r²SCAN+rVV10 predicts that the 180° (010) wall between ferroelectric domains of Pca21 orthorhombic Hf0.250Zr0.750O2 (with the tetragonal pattern kept and the polar layers in register, one random arrangement of 216 sites) has a single-domain lattice constant a of 5.260 angstrom, a lattice constant b (of a single domain) of 5.051 Å and a single-domain lattice constant c of 5.073 angstrom. rev-vdW-DF2//r²SCAN+rVV10 gives (benzene)(1,3-cyclohexadiene)ruthenium adsorbed on Si(100)-(2×1), with one Cl on each dimer atom (coverage 0.85 per nm², intact) (remark: not checked against measurements; the gap nearly closes, so it's sensitive to the cell and method) an adsorption energy, negative when adsorption is favourable of -0.52 eV. r²SCAN+rVV10 predicts that 1T-HfSe2 monolayer, free-standing, with one top-side Se point vacancy and one Mn atom (remark: not checked against measurements) has an Eb(top→bottom) through the sheet, referenced to the landing site of 1.51 eV and a permeation barrier through the sheet from the lower side, relative to the adsorption site where the atom lands of 1.40 eV. HSE06 predicts that the La-vacancy pair (LaHf–VO) in baddeleyite-type hafnium dioxide (charge 0, spin 1/2, on the O site with 3 Hf at a mean 2.08 Å, about C1 symmetry, nucleus: O with 4 Hf at 2.12 to 2.29 Å, 2.12 Å from the atom with the most spin) has a PAW-sphere p spin population of the atom of 0.009 electrons. PBEsol on r²SCAN geometries gives Ca solute atom at an Al lattice site near the I1 SF on (0001) of aluminum nitride in P6_3mc (charge -1) (remark: not checked against measurements) a dopant segregation energy at the site closest to the fault plane, taken from the side of the polar fault with the lower dopant energy, negative values meaning segregation is favored of 0.145 eV and a minimum segregation energy over sites near the planar fault, for the side of the polar fault on which the defect has the lower energy, negative if bound to the fault of 0.013 eV. r2SCAN predicts that a Zn atom (bonded to 4 O; 3.80 Å from the defect) at interstitial H (charge +1; as a hydroxyl; nearest metals Ga at 2.4 Å, In at 2.6 Å, In at 2.8 Å, Zn at 2.9 Å and Ga at 3.1 Å) in amorphous InGaZnO4 (cooled at 270 K/ps) (remark: such values missed their lab check; a learned potential made the glass) has a nuclear quadrupole coupling constant C_Q of ⁶⁷Zn of 25.1 MHz and an asymmetry parameter of the nuclear quadrupole interaction of 0.63. harmonic transition-state theory on rev-vdW-DF2 gives the reaction Ru(C6H6)(chd)* → Ru(C6H6)* + chd* on Ru(10-15) (chd: 1,3-cyclohexadiene) (remark: this method missed its lab check on barriers; the barrier may be too low, as DFT didn't follow the whole path; DFT didn't follow the whole path) a log10 of the forward rate coefficient in s⁻¹ at 200 °C of 9.8, a log10 of the forward rate coefficient in s⁻¹ at 300 °C of 10.3, a log10 of the forward rate coefficient in s⁻¹ at 400 °C of 10.7, a log10 of the backward rate constant in site⁻¹ s⁻¹ at 300 °C and unit coverages of -8.2 and a common logarithm of the reaction probability per molecule striking the surface from the gas at 300 °C of 0.0. PBEsol + a wind-force scattering model gives the exchange of a host W atom with a neighboring W vacancy in pentatungsten trisilicide in I4/mcm (3.02 Å jump with fractional vector 0.08, 0.28, -0.25, from the 16k W site to the 4b W site) (remark: the same calculation in r2SCAN missed its lab check; its sign is often wrong in transition metals) an electron-wind coefficient K = Z*_wind ρ for current along the jump (negative for a push along the electron flow) of -104 μΩ cm. LAK on r²SCAN geometries gives an O atom (neighbours Ga at 1.88 Å (which has 4 O), In at 2.05 Å (5 O), In at 2.18 Å (4 O); 2.8 Å from the defect) at an O vacancy (charge +1; the missing O was bonded to 3 In and 1 Zn; nearest metals Zn at 1.9 Å, In at 2.1 Å, In at 2.4 Å, In at 2.7 Å and Zn at 3.6 Å) in amorphous 1:1:2 indium-gallium-zinc oxide (remark: a learned potential made the glass; it may ionize in a larger cell; this form is never the stable one in HSE06) an integrated s spin density within the atom's PAW sphere of 0.013 electrons and an atomic p spin population (PAW sphere) of 0.053 electrons. ωB97X-D3(BJ) gives gaseous GaF3(py)⁺ (doublet, in loosely held pieces, cation of: trifluoro(pyridine)gallium) a Hirshfeld atomic charge of Ga of 0.87 e, a minimum Hirshfeld atomic charge q(F) of -0.27 e, a maximum Hirshfeld atomic charge q_max(F) of -0.24 e, an integrated spin density on the Ga atom (Hirshfeld partitioning) of 0.00, a lowest spin population on an individual fluorine atom from Hirshfeld analysis of 0.00 and a max. Hirshfeld spin on any one F atom of 0.03. rev-vdW-DF2 predicts that Rh(acac)(CO)2 adsorbed on Si-terminated MnP-type RhSi(011) (axes b < a < c) (acac: acetylacetonate) has a ΔZPE of adsorption of -0.05 eV, a net QTAIM charge on the adsorbate of -1.26 e, a change in work function due to adsorption of one adsorbate per 1.58 nm² of -0.19 eV and an ω_max of the adsorbate (harmonic) of 3094 cm-1. scalar-relativistic Hartree-Fock gives a pair of neutral Hf and Pt atoms in vacuum (lowest electronic state found, classical scattering by the repulsive part of the potential, by centre-of-mass energy) (remark: not checked against measurements) a cross section for momentum transfer at an energy of 100 eV of 5.22 Å², a cross section for momentum transfer at an energy of 300 eV of 3.54 Å², a cross section for momentum transfer at an energy of 1000 eV of 2.15 Å² and a cross section for momentum transfer at an energy of 3000 eV of 1.28 Å². r2SCAN predicts that a single interstitial P atom in a-TaN (relaxed from the largest voids, mean over sites) (remark: not checked against measurements; a learned potential made the glass; the glass settled further at some sites) has a heat of solution relative to bulk P of 0.21 eV. CCSD(T)//ωB97X-D3(BJ) predicts that gaseous CH2NHMe (name: methylaminomethyl radical) has an adiabatic ionization energy (AIE) of 5.77 eV. DD-r²SCAN gives the F-H pair (F_O–H_i) in alpha-beryllia (in its lowest form at each charge) (remark: not checked against measurements) a (2−/0) defect level above the top of the valence band of 9.98 eV, a pressure coefficient of the energy separation from the VBM up to the (0/-2) level of 23 meV/GPa and a d[EC − ε(0/-2)]/dP of 28 meV/GPa. r²SCAN+rVV10 predicts that the reaction Zr(NMe2)4 → C8H23N4Zr* + H* (by C-H scission; Zr(NMe2)4 = tetrakis(dimethylamido)zirconium) at a full inhibitor layer of bis(dimethylamino)dimethylsilane (bound by SiMe2(NMe2)2 → SiC4H12N* + C2H6N*; 1.3 per nm²), less one molecule per cell, on bare W(110) (1.48 nm² cell) has a Bader charge on the reacting W atom in the transition state of 0.22 e, a Bader charge on the reacting C atom in the transition state of 0.11 e and a Bader charge on the reacting H atom in the transition state of -0.18 e. ωB97X-D3(BJ) predicts that the product complex of the gas-phase ligand exchange Si(CH3)4 + AlH3 → SiH(CH3)3 + AlH2(CH3) (singlet) has a Si–C distance (bond broken in the reaction) of 3.95 angstrom, a Mayer bond order of the Si–C bond broken in the reaction of 0.00, an Al–H distance (bond broken in the reaction) of 1.89 angstrom, a Mayer bond order of the Al–H bond broken in the reaction of 0.22, a distance between the Si and H atoms that become bonded in the reaction of 1.52 angstrom and a Si–H Mayer BO (bond made in the reaction) of 0.71. rev-vdW-DF2//r²SCAN+rVV10 gives the reaction Cl* + H* → HCl (ligand's removal by adsorbed hydrogen; following HCl → Cl* + H*) on bare Mo(110) surface (1.12 nm² cell) (remark: not checked against measurements) a reaction energy including product desorption of 2.84 eV. ωB97M-V//ωB97X-D3(BJ) predicts that Cl atom loss from gaseous SiF2ClI to form SiF2I (remark: not checked against measurements) has a bond dissociation energy at 0 K of 4.84 eV. a collision-limit estimate on ωB97M(2)//PBE0-D3(BJ) with Lindemann falloff predicts that the gas-phase reaction dmbd → CH3C(CH2)CCH2 + CH3 (dmbd: 2,3-dimethylbutadiene) (remark: not checked against measurements) has a common logarithm of an upper bound to k in s⁻¹ at 300 °C, N2 bath gas at 100 Pa of -15.5. PBE0-D3(BJ)//ωB97X-D3(BJ) gives the gas-phase dissociative electron attachment e⁻ + ZrMeCl → ZrCl + CH3⁻ (remark: not checked against measurements; a ground state's spin is unsure) an Eth (thermochemical, 0 K) of 3.11 eV. PBE0-D3(BJ)/SMD//B3LYP-D4 gives the aqueous reaction of HF2⁻ with [Ga(OH)3-OSi(OH)3]⁻ (a cluster representing a silicate of Ga) that breaks the Ga–O bond (3 further explicit waters, etchant at 1 mol/L, a path on which the metal first binds the new group) (remark: this method missed its lab check; continuum solvation is poor at so high a charge; includes the metal's uptake of water; the metal may hold too few waters; forms with a further bridge, which can be much lower, were left out) a ΔG of the product complex vs. separated reactants (25 °C) of 4.2 kJ mol⁻¹. PBEsol predicts that antimony-doped HfO2 in the polar Pca2_1 phase, Sb on 18.8% of cation sites with compensating V_O on 4.69% of O sites (stress-free, one quasi-random Hf26Sb6O61 cell) (remark: not checked against measurements) has a calculated Eg (counting any defect levels) of 2.39 eV. r²SCAN+rVV10 predicts that the reaction O-H* + Mo(NtBu)2(NMe2)2 → O-Mo(NtBu)2(NMe2)* + HNMe2 (Mo(NtBu)2(NMe2)2 = bis(tert-butylimido)bis(dimethylamido)molybdenum) at a full inhibitor layer of acetylacetone (enol) (bound by Hacac + OH* → C5H7O2* + H2O; 3.6 per nm²) on amorphous Al2O3 with 7.2 OH per nm² (1.11 nm² cell) (remark: not checked against measurements; a surface atom is drawn up, over an unknown barrier; one patch of a glass that a learned potential made; the slab has a lower form) has a reaction energy with the products still adsorbed, referenced to the separated reactants of 0.14 eV and an overall reaction energy, separated reactants to separated products of -0.17 eV.